Computed values

AlSb in F-43m, P on Al's site
functional: DD-RSH-CAM
remark: spin-orbit coupling matters here, and is left out; a charge may not be stable
transition level ε(0/-1) measured from the VBM: 1.64 eV
transition level ε(0/-1) measured down from the CBM: 0.15 eV
transition level ε(-1/-2) measured from the VBM: 1.77 eV
transition level ε(-1/-2) measured down from the CBM: 0.02 eV

A-type lanthanum(III) oxide, lanthanum vacancy (V(La)), net spin 0 μB at charge -1 and 1 μB at charge -2, in a metastable form at charge -2
functional: HISS
remark: one charge is never the lowest (negative U); this method missed its lab check
transition level ε(-1/-2) measured from the VBM: 2.72 eV
transition level ε(-1/-2) measured down from the CBM: 3.17 eV

cubic aluminium arsenide, substitutional vanadium impurity at the aluminum site
functional: r2SCAN with HSE06 band edges
remark: less sure for a partly filled d or f shell; this method missed its lab check
transition level ε(+1/0) measured from the VBM: 0.14 eV
transition level ε(+1/0) measured down from the CBM: 1.95 eV
transition level ε(0/-1) measured from the VBM: 1.84 eV
transition level ε(0/-1) measured down from the CBM: 0.25 eV

zinc-blende gallium(III) phosphide, substitutional tungsten impurity at the gallium site (W(Ga)), in its lowest form at each charge
functional: HSE06 hybrid DFT
remark: not checked against measurements
transition level ε(0/-1) measured from the VBM: 1.54 eV
pressure dependence of the (0/-1) level above E_V, d(E_T − E_V)/dP: -7 meV/GPa
d[E_C − ε(0/-1)]/dP: -13 meV/GPa